Calculated properties

## amorphous In-Ga-Zn-O (In:Ga:Zn = 3:2:1), O atom (bonded to 2 In and 1 Ga; 3.02 Å from the defect) at an O vacancy holding one H (charge +1; as H on metal; the missing O was bonded to 2 In, 1 Ga and 1 Zn; nearest metals Ga at 1.9 Å, Zn at 2.1 Å, In at 2.3 Å, In at 2.7 Å and In at 3.2 Å)
DFT-r2SCAN results
remark: such values missed their lab check; a learned potential made the glass
¹⁷O QCC (C_Q): 2.94 MHz
electric-field-gradient (EFG) asymmetry η: 0.67

## amorphous In-Ga-Zn-O (In:Ga:Zn = 2:1:2), O atom (bonded to 2 In and 1 Zn; 3.15 Å from the defect) at an O vacancy holding one H (charge -1; as H on metal; the missing O was bonded to 1 In, 1 Ga and 1 Zn; nearest metals Ga at 1.8 Å, Zn at 1.9 Å, Zn at 2.5 Å, In at 2.7 Å and Ga at 3.6 Å)
LAK on r²SCAN geometries results
remark: such values missed their lab check; a learned potential made the glass; it may ionize in a larger cell; metals trap two of the electrons, and in HSE06 such forms are almost never as stable as charge +1
¹⁷O QCC (C_Q): 4.69 MHz